Simulation summary

SnAl5 in C2/m by SevenNet-0 (machine-learned potential) (remark: doubtful: it relaxed to a cell whose proportions differ from the given one's by over 8%) -> isotropic shear modulus μ (Hill approximation) 11.22 GPa, VRH-averaged elastic modulus E 31.38 GPa
CuPt-ordered InGaP2 in R3m, No. 160 by PET-OMat-S (machine-learned potential) -> lowest zone-centre optic mode frequency (negative when imaginary) 57.21 cm-1